Calculated properties

amorphous InGaZnO4 of low density (4.75 g/cm³), Ga atom (bonded to 4 O; 3.86 Å from the defect) at an O vacancy (charge 0; the missing O was bonded to 1 In, 1 Ga and 1 Zn; nearest metals In at 1.5 Å, Zn at 1.7 Å, Ga at 2.7 Å, Zn at 2.9 Å and Zn at 3.5 Å) / r2SCAN meta-GGA (remark: not checked against measurements; a learned potential made the glass; includes a lasting rearrangement of the glass; with the core hole its sign may differ) / initial-state chemical shift of the Ga 1s binding energy from its mean in the defect-free film -0.38 eV / Ga 1s binding energy shift in the initial-state approximation, relative to the same atom without the defect -0.17 eV
amorphous oxide of Ga and Zn in the atomic ratio 1:5, Ga atom (bonded to 4 O; 3.33 Å from the defect) at interstitial H (charge -1; as a hydroxyl; nearest metals Zn at 2.5 Å, Zn at 2.6 Å, Zn at 2.7 Å, Zn at 3.0 Å and Zn at 3.0 Å) / r2SCAN meta-GGA (remark: not checked against measurements; a learned potential made the glass; it may ionize in a larger cell; metals trap two of the electrons, and in HSE06 such forms are almost never as stable as charge +1; without the cell's charged background, about 0.2 eV higher per unit of positive charge; with the core hole its sign may differ) / initial-state chemical shift of the Ga 1s binding energy from its mean in the defect-free film -0.15 eV / Ga 1s binding energy shift in the initial-state approximation, relative to the same atom without the defect 0.06 eV
amorphous-phase Ga2O3, Ga atom (bonded to 4 O; to 5 O without the defect; 2.23 Å from the defect) at an O vacancy holding one H (charge +1; as H on metal; the missing O was bonded to 4 Ga; nearest metals Ga at 1.8 Å, Ga at 2.1 Å, Ga at 2.2 Å, Ga at 2.3 Å and Ga at 3.4 Å) / r2SCAN meta-GGA (remark: not checked against measurements; a learned potential made the glass; without the cell's charged background, about 0.2 eV higher per unit of positive charge; with the core hole its sign may differ) / initial-state chemical shift of the Ga 1s binding energy from its mean in the defect-free film 0.20 eV / Ga 1s binding energy shift in the initial-state approximation, relative to the same atom without the defect 0.30 eV
amorphous oxide of In and Ga in the atomic ratio 1:5, Ga atom (bonded to 5 O; 2.49 Å from the defect) at interstitial H (charge +1; as a hydroxyl; nearest metals In at 2.4 Å, Ga at 2.5 Å, In at 2.6 Å, Ga at 3.0 Å and Ga at 3.4 Å) / r2SCAN meta-GGA (remark: not checked against measurements; a learned potential made the glass; without the cell's charged background, about 0.2 eV higher per unit of positive charge; with the core hole its sign may differ) / initial-state chemical shift of the Ga 1s binding energy from its mean in the defect-free film 0.00 eV / Ga 1s binding energy shift in the initial-state approximation, relative to the same atom without the defect 0.24 eV
a-InGaZnO (In:Ga:Zn = 1:3:6), Ga atom (bonded to 4 O; to 5 O without the defect; 2.19 Å from the defect) at an O vacancy holding one H (charge +1; as H on metal; the missing O was bonded to 2 In, 1 Ga and 1 Zn; nearest metals In at 1.8 Å, Zn at 2.2 Å, Ga at 2.2 Å, In at 2.5 Å and Zn at 3.4 Å) / r2SCAN meta-GGA (remark: not checked against measurements; a learned potential made the glass; includes a lasting rearrangement of the glass; without the cell's charged background, about 0.2 eV higher per unit of positive charge; with the core hole its sign may differ) / initial-state chemical shift of the Ga 1s binding energy from its mean in the defect-free film -0.01 eV / Ga 1s binding energy shift in the initial-state approximation, relative to the same atom without the defect 0.40 eV
a-InGaZnO (In:Ga:Zn = 4:2:3), Ga atom (bonded to 4 O and 1 H; to 4 O without the defect; 1.97 Å from the defect) at interstitial H (charge -1; as H on metal; nearest metals In at 1.9 Å, Ga at 2.0 Å, Ga at 2.1 Å, Ga at 2.8 Å and Zn at 3.4 Å) / r2SCAN meta-GGA (remark: not checked against measurements; a learned potential made the glass; usually not the lowest form at this charge; without the cell's charged background, about 0.2 eV higher per unit of positive charge; with the core hole its sign may differ) / initial-state chemical shift of the Ga 1s binding energy from its mean in the defect-free film 0.14 eV / Ga 1s binding energy shift in the initial-state approximation, relative to the same atom without the defect 0.01 eV
a-InGaZnO (In:Ga:Zn = 1:1:4), Ga atom (bonded to 4 O; 3.67 Å from the defect) at an O vacancy (charge +2; the missing O was bonded to 2 In and 2 Zn; nearest metals Zn at 2.4 Å, In at 2.4 Å, In at 2.4 Å, Zn at 2.9 Å and Zn at 3.4 Å) / r2SCAN meta-GGA (remark: not checked against measurements; a learned potential made the glass; without the cell's charged background, about 0.2 eV higher per unit of positive charge; with the core hole its sign may differ) / initial-state chemical shift of the Ga 1s binding energy from its mean in the defect-free film -0.06 eV / Ga 1s binding energy shift in the initial-state approximation, relative to the same atom without the defect 0.14 eV
a-InGaZnO (In:Ga:Zn = 1:2:1), Ga atom (bonded to 4 O; to 5 O without the defect; 3.85 Å from the defect) at an O vacancy (charge +2; the missing O was bonded to 1 In, 2 Ga and 1 Zn; nearest metals Ga at 2.4 Å, Zn at 2.5 Å, In at 2.5 Å, Ga at 2.8 Å and Ga at 3.6 Å) / r2SCAN meta-GGA (remark: not checked against measurements; a learned potential made the glass; without the cell's charged background, about 0.2 eV higher per unit of positive charge; with the core hole its sign may differ) / initial-state chemical shift of the Ga 1s binding energy from its mean in the defect-free film -0.01 eV / Ga 1s binding energy shift in the initial-state approximation, relative to the same atom without the defect 0.02 eV
amorphous oxide of Ga and Zn in the atomic ratio 5:1, Ga atom (bonded to 4 O; 2.60 Å from the defect) at interstitial H (charge +1; as a hydroxyl; nearest metals Ga at 2.4 Å, Ga at 2.6 Å, Ga at 2.6 Å, Ga at 2.8 Å and Ga at 3.4 Å) / r2SCAN meta-GGA (remark: not checked against measurements; a learned potential made the glass; includes a lasting rearrangement of the glass; without the cell's charged background, about 0.2 eV higher per unit of positive charge; with the core hole its sign may differ) / initial-state chemical shift of the Ga 1s binding energy from its mean in the defect-free film 0.19 eV / Ga 1s binding energy shift in the initial-state approximation, relative to the same atom without the defect 0.21 eV
amorphous oxide of In and Ga in the atomic ratio 1:2, Ga atom (bonded to 4 O; 3.17 Å from the defect) at an O vacancy holding one H (charge +1; as H on metal; the missing O was bonded to 1 In and 3 Ga; nearest metals Ga at 2.1 Å, Ga at 2.1 Å, In at 2.2 Å, Ga at 2.4 Å and Ga at 3.2 Å) / r2SCAN meta-GGA (remark: not checked against measurements; a learned potential made the glass; without the cell's charged background, about 0.2 eV higher per unit of positive charge; with the core hole its sign may differ) / initial-state chemical shift of the Ga 1s binding energy from its mean in the defect-free film 0.61 eV / Ga 1s binding energy shift in the initial-state approximation, relative to the same atom without the defect 0.17 eV
a-InGaZnO (In:Ga:Zn = 1:4:1), Ga atom (bonded to 4 O; 3.48 Å from the defect) at interstitial H (charge +1; as a hydroxyl; nearest metals In at 2.4 Å, Ga at 2.5 Å, Ga at 2.6 Å, Ga at 2.8 Å and Ga at 3.0 Å) / r2SCAN meta-GGA (remark: not checked against measurements; a learned potential made the glass; without the cell's charged background, about 0.2 eV higher per unit of positive charge; with the core hole its sign may differ) / initial-state chemical shift of the Ga 1s binding energy from its mean in the defect-free film 0.11 eV / Ga 1s binding energy shift in the initial-state approximation, relative to the same atom without the defect 0.09 eV
amorphous oxide of Ga and Zn in the atomic ratio 1:2, Ga atom (bonded to 4 O; 3.72 Å from the defect) at interstitial H (charge +1; as a hydroxyl; nearest metals Zn at 2.5 Å, Zn at 2.5 Å, Zn at 2.7 Å, Zn at 2.9 Å and Zn at 3.2 Å) / r2SCAN meta-GGA (remark: not checked against measurements; a learned potential made the glass; includes a lasting rearrangement of the glass; without the cell's charged background, about 0.2 eV higher per unit of positive charge; with the core hole its sign may differ) / initial-state chemical shift of the Ga 1s binding energy from its mean in the defect-free film 0.14 eV / Ga 1s binding energy shift in the initial-state approximation, relative to the same atom without the defect -0.12 eV
amorphous In-Ga-Zn oxide (In:Ga:Zn = 2:1:2), Ga atom (bonded to 4 O; 3.50 Å from the defect) at an O vacancy (charge 0; the missing O was bonded to 2 In and 2 Zn; nearest metals Zn at 1.8 Å, In at 1.9 Å, Zn at 2.2 Å, In at 2.5 Å and In at 2.9 Å) / r2SCAN meta-GGA (remark: not checked against measurements; a learned potential made the glass; it may ionize in a larger cell; with the core hole its sign may differ) / initial-state chemical shift of the Ga 1s binding energy from its mean in the defect-free film 0.42 eV / Ga 1s binding energy shift in the initial-state approximation, relative to the same atom without the defect 0.06 eV
amorphous oxide of Ga and Zn in the atomic ratio 2:1, Ga atom (neighbours O at 1.83, 1.84 and 1.91 Å; H at 1.55 Å; nearest metal Zn at 3.05 Å; 1.55 Å from the defect) at an O vacancy holding two H (charge 0; as two H on metals; the missing O was bonded to 3 Ga; nearest metals Ga at 1.9 Å, Ga at 2.0 Å, Ga at 2.4 Å, Ga at 3.3 Å and Ga at 3.4 Å) / r2SCAN meta-GGA (remark: not checked against measurements; a learned potential made the glass; with the core hole its sign may differ) / initial-state chemical shift of the Ga 1s binding energy from its mean in the defect-free film 0.18 eV / Ga 1s binding energy shift in the initial-state approximation, relative to the same atom without the defect -0.25 eV
amorphous In-Ga-Zn oxide (In:Ga:Zn = 3:2:1), Ga atom (bonded to 4 O; 3.85 Å from the defect) at an O vacancy (charge 0; the missing O was bonded to 2 In and 2 Ga; nearest metals In at 1.9 Å, Ga at 2.2 Å, In at 2.3 Å, Ga at 2.4 Å and In at 2.9 Å) / r2SCAN meta-GGA (remark: not checked against measurements; a learned potential made the glass; with the core hole its sign may differ) / initial-state chemical shift of the Ga 1s binding energy from its mean in the defect-free film 0.54 eV / Ga 1s binding energy shift in the initial-state approximation, relative to the same atom without the defect 0.25 eV
amorphous oxide of In and Ga in the atomic ratio 1:1, Ga atom (with a share of the trapped electrons; neighbours O at 1.86, 1.88 and 1.97 Å; nearest metal Ga at 2.58 Å; 1.53 Å from the defect) at an O vacancy (charge 0; the missing O was bonded to 1 In and 2 Ga; nearest metals Ga at 1.5 Å, Ga at 1.6 Å, In at 2.3 Å, In at 3.5 Å and Ga at 3.6 Å) / r2SCAN meta-GGA (remark: not checked against measurements; a learned potential made the glass; includes a lasting rearrangement of the glass; with the core hole its sign may differ) / initial-state chemical shift of the Ga 1s binding energy from its mean in the defect-free film 0.20 eV / Ga 1s binding energy shift in the initial-state approximation, relative to the same atom without the defect -0.03 eV
a-InGaZnO (In:Ga:Zn = 1:3:2), Ga atom (with a share of the trapped electrons; neighbours O at 1.89, 1.91, 2.04 and 2.10 Å; nearest metal Ga at 2.45 Å; 2.42 Å from the defect) at interstitial H (charge -1; as a hydroxyl; nearest metals Ga at 2.4 Å, Zn at 2.7 Å, Ga at 2.9 Å, In at 3.1 Å and In at 3.2 Å) / r2SCAN meta-GGA (remark: not checked against measurements; a learned potential made the glass; metals trap two of the electrons, and in HSE06 such forms are almost never as stable as charge +1; includes a lasting rearrangement of the glass; without the cell's charged background, about 0.2 eV higher per unit of positive charge; with the core hole its sign may differ) / initial-state chemical shift of the Ga 1s binding energy from its mean in the defect-free film 0.07 eV / Ga 1s binding energy shift in the initial-state approximation, relative to the same atom without the defect -0.10 eV
a-InGaZnO (In:Ga:Zn = 4:1:1), Ga atom (neighbours O at 1.83, 1.84 and 1.91 Å; H at 1.57 Å; nearest metal Ga at 2.98 Å; 1.57 Å from the defect) at an O vacancy holding one H (charge -1; as H on metal; the missing O was bonded to 2 In and 1 Ga; nearest metals In at 1.7 Å, In at 1.8 Å, In at 2.1 Å, In at 3.0 Å and In at 3.6 Å) / r2SCAN meta-GGA (remark: not checked against measurements; a learned potential made the glass; it may ionize in a larger cell; metals trap two of the electrons, and in HSE06 such forms are almost never as stable as charge +1; without the cell's charged background, about 0.2 eV higher per unit of positive charge; with the core hole its sign may differ) / initial-state chemical shift of the Ga 1s binding energy from its mean in the defect-free film -0.02 eV / Ga 1s binding energy shift in the initial-state approximation, relative to the same atom without the defect 0.14 eV